First-principles data

Compound	System	Method	Remark	Reacting Si-N distance at the transition state [Å]	Reacting Hf-O distance at the transition state [Å]	Reacting Si-O distance at the transition state [Å]	Reacting Hf-N distance at the transition state [Å]
amorphous SiO₂ with 4.1 OH/nm²	reaction O-[C4H12NSi]* + Hf(NEtMe)4 → O-Hf(NEtMe)3* + [C4H12NSi]NEtMe (Hf(NEtMe)4 = tetrakis(ethylmethylamido)hafnium) at a full inhibitor layer of bis(dimethylamino)dimethylsilane (bound by SiMe2(NMe2)2 + H* → SiC4H12N* + C2H7N; 2.1 per nm²), 1.45 nm² cell	r2SCAN+rVV10	an unconfirmed saddle; one patch of a glass that a learned potential made; the slab has a lower form	2.37	4.27	1.77	2.22
amorphous HfO₂ with 6.7 OH/nm²	reaction O-[C3H9Si]* + Hf(NMe2)4 → O-Hf(NMe2)3* + [C3H9Si]NMe2 (Hf(NMe2)4 = tetrakis(dimethylamido)hafnium) at a full inhibitor layer of (dimethylamino)trimethylsilane (bound by SiMe3(NMe2) + H* → SiC3H9* + C2H7N; 2.5 per nm²), 1.19 nm² cell	r2SCAN+rVV10	an unconfirmed saddle; one patch of a glass that a learned potential made; other bonds change too	2.31	2.24	1.79	2.15